Compound & Space group & Theory & Remark & Net moment [μB/atom] \\
\hline
S9Sb8Te3 & P-1 & HSE06+D3 & - & 0.00 \\
intermetallic TiV & P2_1/m & r²SCAN+rVV10 & - & 0.00 \\
intermetallic BaCuSn3 & Cmmm & r²SCAN & - & 0.00 \\
BBaBiS4 & C2/m & r²SCAN+rVV10 & - & 0.00 \\
zirconium niobium carbide (ZrNb5C6) & C2/m & r²SCAN & - & 0.00 \\
trivanadium heptoxide (V3O7) & I4/mmm & r²SCAN & the magnetic order is undecided & 0.10 \\
Ag2HgS2Se2Si & C2 & r²SCAN & - & 0.00 \\
indium tantalum fluoride (InTaF6) & Fm-3m & r²SCAN+rVV10 & - & 0.00 \\